hybrid DFT (HSE06) gives H at an interstitial site near the interface between (001)-oriented bixbyite In2O3 and an amorphous Al2O3 overlayer (d = 4.9 Å from interface 2 into a-Al2O3, bonding: 1 O (q = +1), 2 Al (q = -1)) (remark: one site in one model; a metastable level; its depth differs with its charge; this method missed its lab check) a (0/-1) charge-transition level measured from the valence-band top of bixbyite In2O3 of 2.33 eV, a transition level below conduction band of bixbyite In2O3 (0/-1) of 0.27 eV, an ε(0/-1) − E_VBM, a-Al2O3 of 2.07 eV and a (0/-1) charge transition level below the CBM of amorphous Al2O3 of 3.37 eV.